DFT results

| Compound | Case | Functional | Remark | Local s spin magnetization inside the PAW sphere [electrons] | on-site p spin magnetisation within the PAW radius [electrons] | Spin-up minus spin-down d occupation in the atom's PAW sphere [electrons] |
|---|---|---|---|---|---|---|
| low-density a-InGaZnO4 model with ρ = 4.75 g·cm⁻³ | Ga atom (neighbours O at 1.83, 1.86 and 1.91 Å; nearest metal Ga at 3.18 Å; 2.68 Å from the defect) with the most spin in its sphere at an O vacancy holding one H (charge 0; as H on metal; the missing O was bonded to 2 Ga and 1 Zn; nearest metals Zn at 1.7 Å, Ga at 1.7 Å, Ga at 2.7 Å, Ga at 3.6 Å and In at 3.8 Å) | HSE06 on r²SCAN geometries | a learned potential made the glass; it may ionize in a larger cell; this form is never the stable one in HSE06 | 0.101 | 0.079 | 0.010 |